compound	space group	case	method	remark	result
orthorhombic Cu4K4S3Se	Imm2	+1.2% biaxial strain in the (010) plane	PBEsol	-	strain energy per atom 2.936 meV per atom; direction-averaged in-plane stress σip (positive for tension) 1.760 GPa
HP-LaPdSn	-	+1.5% uniaxial strain along [11-20]	CHGNet 0.3.0 (machine-learned potential)	-	strain energy per atom 0.299 meV per atom; uniaxial normal stress (compression negative) 0.290 GPa
zinc-blende CdS	F-43m	+2% uniaxial strain along [001]	vdW-DF-cx	-	strain energy per atom 0.745 meV per atom; uniaxial normal stress (compression negative) 0.484 GPa
tetragonal GaInN2	I-42d	-1% biaxial strain in the (001) plane	r²SCAN	-	strain energy per atom 1.700 meV per atom; direction-averaged in-plane stress σip (positive for tension) -1.962 GPa
SiC	Imm2	+2.25% biaxial strain in the (010) plane, other dimensions held	Tersoff (force field)	doubtful: it relaxed to a cell whose proportions differ from the given one's by over 8%	strain energy per atom 17.84 meV per atom; direction-averaged in-plane stress σip (positive for tension) 11.73 GPa
wurtzite ZnS	P63mc	+2.4% uniaxial strain along [11-20], other dimensions held	r²SCAN	-	strain energy per atom 4.151 meV per atom; uniaxial normal stress (compression negative) 2.969 GPa
hexagonal bismuth selenide bromide	P63mc	+2.25% biaxial strain in the (0001) plane, other dimensions held	PET-MAD-S 1.6+D3(BJ) (machine-learned potential)	-	strain energy per atom 6.588 meV per atom; direction-averaged in-plane stress σip (positive for tension) 1.433 GPa
tetragonal aluminium thiophosphate	I-4	+1.5% biaxial strain in the (001) plane, other dimensions held	PBEsol	-	strain energy per atom 0.738 meV per atom; direction-averaged in-plane stress σip (positive for tension) 0.656 GPa
cristobalite-type aluminium orthophosphate	I-4	-3% biaxial strain in the (001) plane	LDA	-	strain energy per atom 3.384 meV per atom; direction-averaged in-plane stress σip (positive for tension) -0.860 GPa
moganite (silicon(IV) oxide)	C2/c	+1% biaxial strain in the (010) plane	PBEsol	-	strain energy per atom 0.590 meV per atom; direction-averaged in-plane stress σip (positive for tension) 0.710 GPa
BaSrAgBi	F-43m	+4.5% biaxial strain in the (111) plane	AM05	-	strain energy per atom 22.83 meV per atom; direction-averaged in-plane stress σip (positive for tension) 2.316 GPa
hexagonal BrF2Rb	P63/mmc	-2% biaxial strain in the (0001) plane	SevenNet-0 (machine-learned potential)	-	strain energy per atom 1.292 meV per atom; direction-averaged in-plane stress σip (positive for tension) -0.360 GPa